crystal, case, functional, remark, smallest adsorbate–inhibitor H–H separation [Å], height of the precursor Hf atom above the topmost heavy atom of the undisturbed layer [Å], Bader charge of the adsorbate [e]
amorphous SiO2 surface with an OH density of 4.1 nm⁻², "(cyclopentadienyl)tris(dimethylamido)hafnium adsorbed on a full inhibitor layer of octylphosphonic acid (bound by OctPO3H2 + OH* → PC8H18O3* + H2O; 4.1 per nm²), 1.45 nm² of surface per supercell", r2SCAN+rVV10, one patch of a glass that a learned potential made; the slab has a lower form, 2.26, 1.8, 0.01